At the DFT-r2SCAN level, a suspended 1.16 nm diameter [2-1-10]-oriented nanowire of Ti (space group P63/mmc) (18-atom repeat unit) (remark: partly reconstructed from the ideal cut; magnetic here, unlike the bulk, perhaps spuriously) shows a mean change in bond length after relaxation, relative to the as-cut structure of 2.3 % and a max. NW cross-sectional width (nucleus to nucleus) of 9.5 angstrom.